orthorhombic perovskite ErAlO3: calculated and measured properties

### Static dielectric constant
| source | value | notes |
|---|---|---|
| DFT-r2SCAN | 15.8 | calculated |
| measured | 16 | perovskite, ceramic, at microwave frequency |
| measured | 17 | at 10 GHz |